## orthorhombic CoGa2Zr (Cmcm)
DFT-PBEsol results
bulk modulus B: 152 GPa

## tetragonal LaPd2Sc (P4/mmm)
MACE-MPA-0 (machine-learned potential) results
bulk modulus B: 72 GPa

## cubic CaO4Sr3 (Pm-3m)
DFT-HSE06 results
bulk modulus B: 97 GPa

## rhombohedral Al4CaIr2Rh (R-3m)
DFT-PBEsol results
bulk modulus B: 100 GPa

## tetragonal Ag2Cu3 (P4/nmm)
EAM (force field) results
remark: doubtful: it relaxed to a cell whose proportions differ from the given one's by over 8%
bulk modulus B: 124 GPa

## orthorhombic BaO8Sr5Zr (Immm)
DFT-PBEsol results
bulk modulus B: 91 GPa

## Fe5Pt2Pd2Ni (P4mm)
DFT-r2SCAN results
bulk modulus B: 194 GPa

## orthorhombic AlIn2N2P (Imm2)
DFT-PBEsol results
bulk modulus B: 117 GPa

## Ge4SSe3 (Pm)
rev-vdW-DF2 results
bulk modulus B: 29 GPa

## triclinic Au2Cu3Pt2 (P-1)
EAM (force field) results
bulk modulus B: 159 GPa

## cubic radium telluride (Fm-3m)
PET-MAD-S 1.6 (machine-learned potential) results
bulk modulus B: 22 GPa

## Nb5MoC6 (P-62m)
DFT-PBEsol results
bulk modulus B: 299 GPa

## orthorhombic CoFeN4Sr2 (Cmc21)
PET-OMat-S (machine-learned potential) results
bulk modulus B: 91 GPa

## tetragonal IrNi (I41/amd)
SevenNet-0 (machine-learned potential) results
bulk modulus B: 280 GPa

## Mg2Cd2S3Se (Pmmm)
DFT (LDA) results
bulk modulus B: 84 GPa

## monoclinic AsIn2Mg4N8P (Pm)
DFT-PBEsol results
bulk modulus B: 145 GPa